First-principles data

compound; symmetry; case; theory; energy relative to the unstrained structure [meV per atom]; average in-plane stress (σxx + σyy)/2 (tensile > 0) [GPa]
ordered Hf0.25Zr0.5Ti0.25O2; Cmmm; -1% biaxial strain in the (001) plane; PBE; 2.849; -3.440